Computed values

| crystal | symmetry | case | functional | remark | result |
|---|---|---|---|---|---|
| Ge5S2Se2Te | #8 | (010)-oriented surface, 3.9 Å film | rev-vdW-DF2 | - | electron affinity 3.7 eV |
| Cd5Zn2S6Se | #160 | V_{Zn}^0 defect (next to 1 S and 3 Se), 42-atom cell | r2SCAN meta-GGA | - | mean outward shift of the defect site's first shell of neighbours -0.050 Å; largest shift of a host atom 0.182 Å |
| PtPdTe4 | #12 | - | r2SCAN+D3(BJ) | doubtful: it includes the strain energy of another functional's geometry | formation energy -0.4 eV/atom |
| TiRhCoIn | I-4m2 | neutral Rh-on-Ti antisite, 32-atom cell | r2SCAN meta-GGA | - | mean outward shift of the defect site's first shell of neighbours 0.003 Å; largest shift of a host atom 0.024 Å |
| CaCuIn | P-62m | - | DFT-LDA | - | density of states within about 0.2 eV of the Fermi level 0.551 states/eV per atom |
| ZrMoGe | #62 | (001)-oriented surface, 12.4 Å film | r2SCAN meta-GGA | - | density of states within about 0.2 eV of the Fermi level 0.577 states/eV per atom |
| LaOsGe3 | I4mm | (100) surface, 4.4 Å film | WC | - | density of states within about 0.2 eV of the Fermi level 0.566 states/eV per atom |
| CsCl-type ruthenium monosilicide | - | Ca_{Ru} defect, 1 in 16 | HSE06 hybrid DFT | - | density of states within about 0.4 eV of the Fermi level 0.156 states/eV per atom |
| In4GaP4Sb | Imm2 | (010) surface, 8.4 Å film | GGA-PBEsol | - | mean distance to the nearest neighbour 2.505 Å; distance between the film's outermost nuclei 7.188 Å; shortest distance between two atoms 2.338 Å |
| Sn3Si5Ge8 | R3m | P substituting for Ge (site 4 of 8), 12.5% P | r2SCAN+SOC | - | density of states within about 0.4 eV of the Fermi level 0.105 states/eV per atom |
| Pd8Te | #139 | - | r2SCAN meta-GGA | - | density of states within about 0.2 eV of the Fermi level 0.980 states/eV per atom |
| Li2Ta3N5 | #12 | (100)-oriented surface, 9.7 Å film | r2SCAN meta-GGA | - | mean distance to the nearest neighbour 2.019 Å; distance between the film's outermost nuclei 8.938 Å; shortest distance between two atoms 1.832 Å |